WS2 (tungsten disulfide) (P63/mmc), atomically thin sheet, 1 monolayer / rev-vdW-DF2 (remark: doubtful: it includes the strain energy of another functional's geometry) / ΔE_f -0.94 eV/atom
PtPdTe2 (P21/m) / PET-OMat-S (machine-learned potential) / ΔE_f -0.32 eV/atom